Computed values

## β-Si3N4(0001) with 6.0 Si-H and 6.0 NH per nm², reaction Si-H* + HfCp(NMe2)3 → Si-NMe2* + HfH(C5H5)(NMe2)2 (HfCp(NMe2)3 = (cyclopentadienyl)tris(dimethylamido)hafnium), 1.50 nm² cell
r²SCAN+rVV10 results
d(Si–N) of the new bond in the product: 1.72 Å